{"compound": "CsGaTe2", "space_group": "Ama2", "system": "applied [100]–[001] shear of +0.75%", "method": "HSE06 hybrid DFT", "computed lowest direct bandgap [eV]": 2.337, "directional harmonic mean hole mass ⟨1/m_h*⟩⁻¹ [m_e]": 0.827, "strain energy E_s [meV atom⁻¹]": -0.007, "shear stress τ [GPa]": 0.001}
{"compound": "Pd5AuAgIn5", "space_group": "Cm", "method": "DFT (PBEsol)", "average volume per atom [Å³ per atom]": 20.0}